According to DD-PBE0 on HSE06 geometries, Ti on Hf's site next to interstitial H in HfSiO4 (I41/amd) (charge 0, spin 1/2, about C1 symmetry, nucleus: Ti with 8 O at 2.03 to 2.33 Å, part of the defect and with the most spin) (remark: transition-metal guests' couplings missed their lab check; much of the isotropic part may be the PAW potential's error; the orbital term is left out, and may be large) has an isotropic ⁴⁷Ti hyperfine coupling a of 47.0 MHz.

At the DD-PBE0 on HSE06 geometries level, Cr substituting for Ti (Cr_Ti) in tetragonal SrTiO3 (charge 0, spin 1, about C1 symmetry, nucleus: Ti with 6 O at 1.87 to 2.06 Å, 3.86 Å from the atom with the most spin, mean of 2 alike) (remark: hardly checked against measurements for such a metal; some of the distortion may be the host's own) shows an isotropic ⁴⁷Ti hyperfine coupling a of 0.88 MHz and an axial ⁴⁷Ti hyperfine coupling b (A∥ = a + 2b) of 0.03 MHz.